At the HSE06 on r2SCAN geometries (VASP) level, Bi substituting for Ge at the I3-type (T2) stacking fault on the (0001) plane of Ge (P63/mmc, hexagonal) (+1 charge state, referenced to the corresponding site in the bulk) (remark: not checked against measurements) shows a site energy at 1.2 Å from the fault center (hexagonal stacking) of -0.003 eV and an E_site at d = 2.1 Å from the fault center (cubic layer) of 0.045 eV. At the r2SCAN (VASP) level, As on Si's site at the intrinsic stacking fault on (111) in Si (Fd-3m) (charge +1, relative to its site in the bulk) (remark: not checked against measurements; may be wrong, to judge by measurements) shows a site energy at 0.4 Å from the fault center (hexagonal stacking) of -0.001 eV, a site energy at 2.8 Å from the fault center (hexagonal stacking) of -0.007 eV, an E_site at d = 3.6 Å from the fault center (cubic layer) of 0.008 eV, an E_site at d = 5.9 Å from the fault center (cubic layer) of 0.005 eV and an E_site at d = 9.8 Å from the fault center (cubic layer) of 0.001 eV. At the r2SCAN (VASP) level, one N atom replacing one Si atom at the (3,1)-type single Shockley SF on (0001) in SiC (P63mc, hexagonal) (polytype: 4H, Zhdanov order: toward the Si face, charge: +1, reference: same defect at the bulk cubic site on the polar fault's lower-energy side) (remark: not checked against measurements; uncertain by about 0.005 eV from the potential step across the fault) shows a site energy E_site in cubic (ABC) stacking at a distance of 0.9 Å from the central plane of the fault in the anion-face direction of 0.065 eV, a segregation energy in a hexagonally stacked layer 1.6 Å from the fault centre towards the cation face of 0.138 eV, a site energy E_site in cubic (ABC) stacking at a distance of 3.5 Å from the central plane of the fault in the anion-face direction of -0.012 eV, a segregation energy in a hexagonally stacked layer 4.1 Å from the fault centre towards the cation face of 0.068 eV and a segregation energy in a hexagonally stacked layer 14.2 Å from the fault centre towards the cation face of 0.072 eV. According to r2SCAN (VASP), Bi on As's site at the antiphase boundary on (110) in GaAs (F-43m) (after sliding sideways from the ideal structure, charge 0, relative to its site in the bulk) (remark: not checked against measurements; the reference site may not be converged) has a relative energy of the site adjacent to 1 As and 3 Ga atoms at a distance of 1.1 Å from the middle of the fault of -0.289 eV, a site energy at 3.0 Å from the fault center with 4 Ga neighbors of 0.049 eV, a site energy at 5.0 Å from the fault center with 4 Ga neighbors of -0.017 eV and a site energy at 7.0 Å from the fault center with 4 Ga neighbors of 0.050 eV.